Computed values

DFT-PBEsol predicts that IKPtS$_{6}$ [P312, No. 149] (ε$_{biax}$ = +1.5% in the (10-10) plane) has a strain-induced change in total energy of 1.124 meV/atom and an average in-plane stress (tensile positive) of 0.448 GPa.
PET-OMat-S (machine-learned potential) predicts that galena (PbS) [Fm-3m] (-0.75% biaxial strain in the (001) plane) has a strain-induced change in total energy of 1.297 meV/atom and an average in-plane stress (tensile positive) of -1.048 GPa.
PET-MAD-S 1.6 (machine-learned potential) predicts that CNZr$_{2}$ [P4/mmm, No. 123] (uniaxially strained by +2.25% along [100], zero transverse strain) has a strain-induced change in total energy of 7.676 meV/atom and a longitudinal stress in uniaxial tension (+) or compression (−) of 8.669 GPa.
PBE+D3(BJ) predicts that Cl$_{8}$InTa [P2, No. 3] (ε$_{biax}$ = +0.75% in the (010) plane) has a strain-induced change in total energy of 0.054 meV/atom and an average in-plane stress (tensile positive) of 0.137 GPa.